Computed values

- Na2LaO2 [P-3m1]: r2SCAN+rVV10 net magnetization 0.00 μB per atom